First-principles data

r²SCAN + harmonic transition-state theory run on near-interface Si dangling bond with three Si back-bonds at Al2O3/Si(001), 0.5 Å into the Si from interface 2, the lower (001) face of Si against Al2O3, total charge 0, reaction: Si-H + HF → Si-F + H2 (remark: one path at one site in one model; only H's modes are counted; no tunnelling; not checked against measurements) finished: hydrogen-to-deuterium isotope effect on the forward reaction rate at 125 °C = 2.5, hydrogen-to-deuterium isotope effect on the forward reaction rate at 400 °C = 1.9, k_r,H/k_r,D at 125 °C = 1.9, k_r,H/k_r,D at 400 °C = 1.8
r²SCAN + harmonic transition-state theory run on near-interface Si dangling bond backed by three C, Al2O3 on 4H-SiC(0001), 0.8 Å into the 4H-SiC from interface 1, the Si face, (0001), of 4H-SiC against Al2O3, total charge 0, reaction: Si-H → H in one of that atom's back bonds (remark: one path at one site in one model; only H's modes are counted; no tunnelling; the same calculation in HSE06 missed its lab check) finished: hydrogen-to-deuterium isotope effect on the forward reaction rate at 125 °C = 1.8, hydrogen-to-deuterium isotope effect on the forward reaction rate at 400 °C = 1.6, k_r,H/k_r,D at 125 °C = 2.2, k_r,H/k_r,D at 400 °C = 1.7
r²SCAN + harmonic transition-state theory run on a Si dangling bond (backed by two Si and one O) near the interface of HfO2 on Si(001), 0.6 Å into the Si from interface 2, the lower (001) face of Si against HfO2, total charge 0, reaction: Si-H + H2O → Si-OH + H2 (remark: one path at one site in one model; only H's modes are counted; no tunnelling; not checked against measurements) finished: hydrogen-to-deuterium isotope effect on the forward reaction rate at 125 °C = 3.4, hydrogen-to-deuterium isotope effect on the forward reaction rate at 400 °C = 2.3, k_r,H/k_r,D at 125 °C = 1.6, k_r,H/k_r,D at 400 °C = 1.8
r²SCAN+rVV10 + harmonic transition-state theory run on an O dangling bond (backed by one Hf) near the interface of amorphous HfO2 on monolayer WS2, 1.4 Å into the amorphous HfO2 from interface 1, total charge 0, reaction: O-H → bare O + H on a nearby anion (remark: one path at one site in one model; only H's modes are counted, with one too many at the saddle; no tunnelling; not checked against measurements) finished: hydrogen-to-deuterium isotope effect on the forward reaction rate at 125 °C = 1.8, hydrogen-to-deuterium isotope effect on the forward reaction rate at 400 °C = 1.4
r²SCAN + harmonic transition-state theory run on Ge dangling bond bonded to two Si atoms and one Ge atom near the interface between SiO2 and fully relaxed Si0.25Ge0.75(001), 0.9 Å into the Si0.25Ge0.75 from interface 1, total charge 0, reaction: Ge-H → bare Ge + H on a nearby anion (remark: one path at one site in one model; only H's modes are counted; no tunnelling; the same calculation in HSE06 missed its lab check) finished: hydrogen-to-deuterium isotope effect on the forward reaction rate at 125 °C = 2.1, hydrogen-to-deuterium isotope effect on the forward reaction rate at 400 °C = 1.7
r²SCAN + harmonic transition-state theory run on an O vacancy near the interface of Al2O3 on GaN(0001), 2.7 Å into the amorphous Al2O3 from interface 1, the Ga face, (0001), of GaN against Al2O3, total charge +2, reaction: H in the O vacancy + H on a nearby anion → the vacancy + H2 (remark: one path at one site in one model; only H's modes are counted, with one too many at the saddle; no tunnelling; not checked against measurements) finished: hydrogen-to-deuterium isotope effect on the forward reaction rate at 125 °C = 2.2, hydrogen-to-deuterium isotope effect on the forward reaction rate at 400 °C = 1.5, k_r,H/k_r,D at 125 °C = 2.0, k_r,H/k_r,D at 400 °C = 1.6
r²SCAN + harmonic transition-state theory run on C dangling bond on a hollow-site C adatom back-bonded to three Si, near the interface of SiO2 with the polar (0001) and (000-1) faces of 4H-SiC (model 3), 0.5 Å into the amorphous SiO2 from interface 1, the Si face, (0001), of 4H-SiC against SiO2, total charge 0, reaction: C-H → H in one of that atom's back bonds (remark: one path at one site in one model; only H's modes are counted, with one too many at the saddle; no tunnelling; the same calculation in HSE06 missed its lab check) finished: hydrogen-to-deuterium isotope effect on the forward reaction rate at 125 °C = 0.8, hydrogen-to-deuterium isotope effect on the forward reaction rate at 400 °C = 0.9, k_r,H/k_r,D at 125 °C = 1.4, k_r,H/k_r,D at 400 °C = 1.1
r²SCAN + harmonic transition-state theory run on Ge dangling-bond defect of the Ge_2O≡Ge type near the interface of GeO2 on Ge(001), 0.9 Å into the Ge from interface 1, total charge 0, reaction: Ge• + HF → Ge-F + H (remark: one path at one site in one model; a route with other bond changes is lower; an end point may not be fully relaxed; more than one step, with one saddle converged; the path dips below its start; only H's modes are counted, with one too many at the saddle; no tunnelling; not checked against measurements) finished: hydrogen-to-deuterium isotope effect on the forward reaction rate at 125 °C = 2.9, hydrogen-to-deuterium isotope effect on the forward reaction rate at 400 °C = 1.6
r²SCAN + harmonic transition-state theory run on dangling bond on an In atom bonded to two As and one O, close to the interface of In-terminated InAs(001) with HfO2, 0.3 Å into the InAs from interface 1, the upper cation-terminated (001) face of InAs against HfO2, total charge 0, reaction: among the atoms of In• + HF, a step that breaks As-In and F-H and forms As-H (remark: one path at one site in one model; a more direct path may be much lower; only H's modes are counted; no tunnelling; not checked against measurements) finished: hydrogen-to-deuterium isotope effect on the forward reaction rate at 125 °C = 3.7, hydrogen-to-deuterium isotope effect on the forward reaction rate at 400 °C = 2.3, k_r,H/k_r,D at 125 °C = 2.2, k_r,H/k_r,D at 400 °C = 1.7
r²SCAN + harmonic transition-state theory run on a Ga dangling bond (backed by three N) near the interface of SiO2 on the polar faces of GaN, 0.7 Å into the GaN from interface 1, the Ga face, (0001), of GaN against SiO2, total charge 0, reaction: Ga-Cl + H2O → Ga-OH + HCl (remark: one path at one site in one model; only H's modes are counted, with one too many at the saddle; no tunnelling; not checked against measurements) finished: hydrogen-to-deuterium isotope effect on the forward reaction rate at 125 °C = 2.1, hydrogen-to-deuterium isotope effect on the forward reaction rate at 400 °C = 1.4, k_r,H/k_r,D at 125 °C = 1.2, k_r,H/k_r,D at 400 °C = 1.1
r²SCAN + harmonic transition-state theory run on threefold-coordinated Si with two O and one Si neighbours and an unpaired dangling bond, near the SiO2/Si(110) interface, 1.4 Å into the amorphous SiO2 from interface 1, total charge 0, reaction: Si-Cl + H2O → Si-OH + HCl (remark: one path at one site in one model; a higher saddle may be missing; only H's modes are counted, with one too many at the saddle; no tunnelling; not checked against measurements) finished: hydrogen-to-deuterium isotope effect on the forward reaction rate at 125 °C = 1.0, hydrogen-to-deuterium isotope effect on the forward reaction rate at 400 °C = 1.0, k_r,H/k_r,D at 125 °C = 0.5, k_r,H/k_r,D at 400 °C = 0.7